DFT results

We ran PBEsol on Ti3Fe5RuSiGe2 [Cm] and found that its atomic volume is 11.8 Å³ per atom.
We ran r2SCAN+rVV10 on CaSb2F12 [P-1] and found that its atomic volume is 14.2 Å³ per atom.
We ran r2SCAN+D3(BJ) on ordered WVS₂.₅Te₁.₅ [Pm] and found that its atomic volume is 20.7 Å³ per atom.
We ran r2SCAN on BaSr₃Zn₃F₁₄ [P31m] and found that its atomic volume is 13.9 Å³ per atom.